* Ag1 F3 Ge1 (C2/m): DFT-r2SCAN magnetic moment per atom 0.0 μB/atom
* Co1 Hf2 La1 N4 (C2/m): DFT-r2SCAN cell volume per atom 14 Å3/atom
* HfNbFe3Rh (R3m): DFT-r2SCAN formation energy -0.2 eV per atom
* Fe₃(OH)₉·H₂O (R3): r2SCAN+U+rVV10 D_calc 2.71 g/cm^3, energy relative to competing phases 55 meV per atom
* ScFeRu2B2 (P-6m2): DFT-r2SCAN G-modulus 69 GPa, modulus of elasticity 181 GPa
* Bi1 Cd1 Na3 O1 (Cmcm): r2SCAN+rVV10 cell volume per atom 22 Å3/atom
* 3R-NbSe₂: r2SCAN+rVV10 formation energy -1.0 eV per atom
* SiNBr (P21/c): rev-vdW-DF2 D_calc 3.30 g/cm^3, energy relative to competing phases 56 meV per atom
* Al1 Au1 Si2 (Imm2): DFT-r2SCAN magnetic moment per atom 0.0 μB/atom
* Cu1 S3 Se1 (P2₁): r2SCAN+rVV10 formation energy -0.1 eV per atom
* Al1 Be3 Cr1 O8 V1 (P2₁/m): r2SCAN+U computed E_gap 1.5 eV
* Cu1 La4 Mn3 O4 P3 Te1 (Pmm2): DFT-r2SCAN maximum atomic magnetic moment μ_max 3.77 μ_B, spontaneous magnetization 0.00 T, min(E_non-FM) − E_FM -298 meV per magnetic atom
* Fe₂(SO₄)₂(OH)₂·7H₂O (P1): the RPA on the spins' coupling (on r2SCAN+U's orbitals) RPA energy difference ΔE = E(AFM) − E(FM) -41 meV per magnetic atom, single-anion-mediated magnetic coupling from the RPA -20.6 meV
* B1 Ni4 O7 V1 (P2/m): DFT-HSE06 cell volume per atom 9 Å3/atom
* Bi1 Cs1 Sr1 (Pnma): r2SCAN+rVV10 magnetic moment per atom 0.0 μB/atom
* Ba1 C1 V1 (Pmm2): DFT-r2SCAN cell volume per atom 27 Å3/atom
* Se5 V3 (P6₃/mmc): r2SCAN+rVV10 formation energy -0.8 eV per atom
* Cu1 Ga1 In2 O5 (C2/m): DFT-r2SCAN computed E_gap 0.2 eV
* TiMoN3 (C2/m): DFT-r2SCAN D_calc 6.06 g/cm^3, E_coh per atom 5.98 eV per atom
* LiMg8Mn2ScV3O15 (Cm): r2SCAN+U energy relative to competing phases 39 meV per atom
* TaRu (P2/m): DFT-r2SCAN magnetic moment per atom 0.0 μB/atom
* Be4 H11 Li12 Rh3 (I4mm): a learned potential, on a structure that the potential relaxed and DFT didn't volume after relaxation with a machine-learning interatomic potential instead of DFT 8.64 Å3/atom, formation energy from a machine-learning potential on its own relaxed structure without DFT relaxation -0.463 eV per atom, ML-potential decomposition energy (negative if stable, structure relaxed by the potential and not by DFT) 38 meV per atom
* Ba5Sb3 (P63/mcm): r2SCAN+rVV10 cell volume per atom 42 Å3/atom
* zircon GdVO₄: DFT-HSE06 computed direct band gap 4.52 eV
* Ca2 Fe3 Si4 (Cmcm): DFT-r2SCAN D_calc 4.05 g/cm^3, energy relative to competing phases 54 meV per atom, E_coh per atom 4.45 eV per atom, DOS(E_F) 0.39 per eV per atom
* C135 Li13 Ti15 (Cmmm): DFT-r2SCAN cell volume per atom 9 Å3/atom
* Al1 Ge2 Mn2 (P2₁/m): DFT-r2SCAN maximum atomic magnetic moment μ_max 3.40 μ_B, spontaneous magnetization 0.00 T, absolute spin polarisation at the Fermi level 0.00 %, min(E_non-FM) − E_FM -59 meV per magnetic atom
* Al3 B6 Fe1 Mn5 (Amm2), double counting: fixed, bands: r2scan, kelvin: 600: r2SCAN+DMFT at 600 K with a fixed double counting percentage of magnetic-ion-derived states at the poorer edge of the DMFT gap E_g, reported as 0 if E_g is zero or set by a wide band 0.00 %
* Ga3 O6 Sc1 (P2₁/m): DFT-r2SCAN formation energy -2.5 eV per atom
* Fe2 Mo1 O5 (P2₁/m): r2SCAN+U formation energy -1.7 eV per atom
* Cu2 Mo1 O5 (C2/m): r2SCAN+U D_calc 4.71 g/cm^3, energy relative to competing phases 34 meV per atom
* Fe3 Li2 Si3 (P4/nmm), double counting: fixed, bands: r2scan, kelvin: 600: r2SCAN+DMFT at 600 K with a fixed double counting percentage of magnetic-ion-derived states at the poorer edge of the DMFT gap E_g, reported as 0 if E_g is zero or set by a wide band 0.00 %